Ta5Si3N [P6_3/mcm], dilute W impurity by r2SCAN meta-GGA => heat of solution of W on Ta's site -0.04 eV, heat of solution of W on Ta's site at saturation 0.06 eV, change of volume by one atom of W on Ta's site -2.3 Å³